Computed values

## MnTe2 (Pnnm)
r2SCAN+rVV10 results
shear modulus: 23.2 GPa
tensile modulus: 58.5 GPa